DFT results

Compound, Symmetry, System, Theory, Remark, E(−/+) - E_VBM [eV], E_CBM - E(−/+) [eV], E(3−/−) - E_VBM [eV], E_CBM - E(3−/−) [eV]
Mg2Al2Se5, "P-3m1, trigonal", vacant aluminum site, HSE06, further charges may be stable, 0.63, 1.51, 1.08, 1.06